{"formula": "SrCdGe", "sg": "Pnma", "case": "at the r2SCAN equilibrium geometry, lattice constants ordered b < a < c", "xc": "r2SCAN + Boltzmann transport with a constant mean free path", "remark": "not checked against measurements; its Fermi surface is small, so slight doping could change this greatly", "transverse orbital magnetoresistance Δρ/ρ (averaged over three axes, with field times mean free path at 100 T nm) [%]": 6.8, "transverse orbital magnetoresistance Δρ/ρ (averaged over three axes, with field times mean free path at 1000 T nm) [%]": 180, "longitudinal orbital magnetoresistance Δρ/ρ (averaged over three axes, with field times mean free path at 100 T nm) [%]": 2.4, "longitudinal orbital magnetoresistance Δρ/ρ (averaged over three axes, with field times mean free path at 1000 T nm) [%]": 20}
{"formula": "cubic Laves phase LuIr2", "case": "relaxed using the r2SCAN functional", "xc": "LAK + Boltzmann transport with a constant mean free path", "remark": "not checked against measurements", "transverse orbital magnetoresistance Δρ/ρ (averaged over three axes, with field times mean free path at 100 T nm) [%]": 4.9, "transverse orbital magnetoresistance Δρ/ρ (averaged over three axes, with field times mean free path at 1000 T nm) [%]": 89, "longitudinal orbital magnetoresistance Δρ/ρ (averaged over three axes, with field times mean free path at 100 T nm) [%]": 1.4, "longitudinal orbital magnetoresistance Δρ/ρ (averaged over three axes, with field times mean free path at 1000 T nm) [%]": 20}
{"formula": "CaMgPb", "sg": "Pnma", "case": "at the r2SCAN equilibrium geometry, lattice constants ordered b < a < c", "xc": "PBEsol + Boltzmann transport with a constant mean free path", "remark": "not checked against measurements; its Fermi surface is small, so slight doping could change this greatly", "transverse orbital magnetoresistance Δρ/ρ (averaged over three axes, with field times mean free path at 100 T nm) [%]": 3.5, "transverse orbital magnetoresistance Δρ/ρ (averaged over three axes, with field times mean free path at 1000 T nm) [%]": 130, "longitudinal orbital magnetoresistance Δρ/ρ (averaged over three axes, with field times mean free path at 100 T nm) [%]": 0.72, "longitudinal orbital magnetoresistance Δρ/ρ (averaged over three axes, with field times mean free path at 1000 T nm) [%]": 13}
{"formula": "K2Au3", "sg": "Immm", "case": "r2SCAN-relaxed structure, a < b < c", "xc": "r2SCAN + Boltzmann transport with a constant mean free path", "remark": "not checked against measurements", "transverse orbital magnetoresistance Δρ/ρ (averaged over three axes, with field times mean free path at 100 T nm) [%]": 1.1, "transverse orbital magnetoresistance Δρ/ρ (averaged over three axes, with field times mean free path at 1000 T nm) [%]": 27, "longitudinal orbital magnetoresistance Δρ/ρ (averaged over three axes, with field times mean free path at 100 T nm) [%]": 0.40, "longitudinal orbital magnetoresistance Δρ/ρ (averaged over three axes, with field times mean free path at 1000 T nm) [%]": 8.6}
{"formula": "KRh2As2", "sg": "I4/mmm", "case": "relaxed using the r2SCAN functional", "xc": "r2SCAN + Boltzmann transport with a constant mean free path", "remark": "not checked against measurements", "transverse orbital magnetoresistance Δρ/ρ (averaged over three axes, with field times mean free path at 100 T nm) [%]": 1.6, "transverse orbital magnetoresistance Δρ/ρ (averaged over three axes, with field times mean free path at 1000 T nm) [%]": 45, "longitudinal orbital magnetoresistance Δρ/ρ (averaged over three axes, with field times mean free path at 100 T nm) [%]": 0.26, "longitudinal orbital magnetoresistance Δρ/ρ (averaged over three axes, with field times mean free path at 1000 T nm) [%]": 8.7}
{"formula": "Nb7P4", "sg": "C2/m", "case": "r2SCAN-relaxed structure, b < c < a", "xc": "HSE06 + Boltzmann transport with a constant mean free path", "remark": "not checked against measurements", "transverse orbital magnetoresistance Δρ/ρ (averaged over three axes, with field times mean free path at 100 T nm) [%]": 5.4, "transverse orbital magnetoresistance Δρ/ρ (averaged over three axes, with field times mean free path at 1000 T nm) [%]": 98, "longitudinal orbital magnetoresistance Δρ/ρ (averaged over three axes, with field times mean free path at 100 T nm) [%]": 3.3, "longitudinal orbital magnetoresistance Δρ/ρ (averaged over three axes, with field times mean free path at 1000 T nm) [%]": 45}
{"formula": "Pd5Ga3", "sg": "Pbam", "case": "r²SCAN geometry, c < a < b setting", "xc": "HSE06 + Boltzmann transport with a constant mean free path", "remark": "not checked against measurements", "transverse orbital magnetoresistance Δρ/ρ (averaged over three axes, with field times mean free path at 100 T nm) [%]": 2.2, "transverse orbital magnetoresistance Δρ/ρ (averaged over three axes, with field times mean free path at 1000 T nm) [%]": 48, "longitudinal orbital magnetoresistance Δρ/ρ (averaged over three axes, with field times mean free path at 100 T nm) [%]": 1.4, "longitudinal orbital magnetoresistance Δρ/ρ (averaged over three axes, with field times mean free path at 1000 T nm) [%]": 21}
{"formula": "In4PbBi3", "sg": "I4/mcm", "case": "relaxed using the r2SCAN functional", "xc": "r2SCAN + Boltzmann transport with a constant mean free path", "remark": "not checked against measurements; without dispersion, so weakly bound layers or chains may lie too far apart", "transverse orbital magnetoresistance Δρ/ρ (averaged over three axes, with field times mean free path at 100 T nm) [%]": 8.8, "transverse orbital magnetoresistance Δρ/ρ (averaged over three axes, with field times mean free path at 1000 T nm) [%]": 140, "longitudinal orbital magnetoresistance Δρ/ρ (averaged over three axes, with field times mean free path at 100 T nm) [%]": 4.4, "longitudinal orbital magnetoresistance Δρ/ρ (averaged over three axes, with field times mean free path at 1000 T nm) [%]": 50}